Computed values

monoclinic (P21/c) Hf0.5Zr0.5O2 with N on 3.12% of the anion sites and compensating vacancies on 1.56% of the O sites, clamped to the polar phase's (001) plane at 0% biaxial strain, in its own lowest orientation, one quasi-random Hf16Zr16O61N2 cell
functional: LDA
remark: not checked against measurements
energy relative to the polar orthorhombic Pca2_1 film: -46.7 meV per formula unit

antipolar orthorhombic (Pbca) Hf0.5Zr0.5O2 with Er on 6.25% of the cation sites and compensating vacancies on 1.56% of the O sites, clamped to the polar phase's (111) plane at +2% biaxial strain, in its own lowest orientation, one quasi-random Hf15Zr15Er2O63 cell
functional: HSE06 on r2SCAN+rVV10 geometries
remark: not checked against measurements
energy relative to the polar orthorhombic Pca2_1 film: -2.4 meV per formula unit

Ba-substituted polar orthorhombic HfO<sub>2</sub> with Ba on 6.25% of cation sites and 3.12% of the O sites vacant to compensate it, in-plane cell vectors of the polar phase's (111) plane scaled by -2% biaxial strain, own orientation of lowest energy, one special quasi-random Hf<sub>30</sub>Ba<sub>2</sub>O<sub>62</sub> cell
functional: HSE06 on r2SCAN+rVV10 geometries
remark: not checked against measurements
energy relative to the polar orthorhombic Pca2_1 film: 0.0 meV per formula unit

antipolar orthorhombic (Pbca) ZrO2 with Be on 3.12% of the cation sites and compensating vacancies on 1.56% of the O sites, clamped to the polar phase's (111) plane at -2% biaxial strain, in its own lowest orientation, one quasi-random Zr31BeO63 cell
functional: GGA-PBEsol
remark: not checked against measurements
energy relative to the polar orthorhombic Pca2_1 film: -25.6 meV per formula unit

La-substituted polar orthorhombic HfO<sub>2</sub> with La on 6.25% of cation sites and 1.56% of the O sites vacant to compensate it, in-plane cell vectors of the polar phase's (001) plane scaled by -1% biaxial strain, own orientation of lowest energy, one special quasi-random Hf<sub>30</sub>La<sub>2</sub>O<sub>63</sub> cell
functional: HSE06 on r2SCAN+rVV10 geometries
remark: not checked against measurements
energy relative to the polar orthorhombic Pca2_1 film: 0.0 meV per formula unit

Sc-doped m-HfO<sub>2</sub> (P21/c), 6.25 cat% Sc, with 1.56% compensating O vacancies, in-plane cell vectors of the polar phase's (001) plane scaled by -2% biaxial strain, own orientation of lowest energy, one special quasi-random Hf<sub>30</sub>Sc<sub>2</sub>O<sub>63</sub> cell
functional: r2SCAN+rVV10
remark: not checked against measurements
energy relative to the polar orthorhombic Pca2_1 film: -34.4 meV per formula unit

tetragonal (P42/nmc) HfO2 with Gd on 6.25% of the cation sites and compensating vacancies on 1.56% of the O sites, clamped to the polar phase's (111) plane at +2% biaxial strain, in its own lowest orientation, one quasi-random Hf30Gd2O63 cell
functional: r²SCAN
remark: the same calculation in r2SCAN+rVV10 missed its lab check; the tetragonal cell is distorted, and is tetragonal only on average
energy relative to the polar orthorhombic Pca2_1 film: 10.7 meV per formula unit

monoclinic (P21/c) HfO2 with Sr on 6.25% of the cation sites and compensating vacancies on 3.12% of the O sites, clamped to the polar phase's (111) plane at 0% biaxial strain, in its own lowest orientation, one quasi-random Hf30Sr2O62 cell
functional: HSE06 on r2SCAN+rVV10 geometries
remark: not checked against measurements; the monoclinic phase is strongly distorted
energy relative to the polar orthorhombic Pca2_1 film: 6.3 meV per formula unit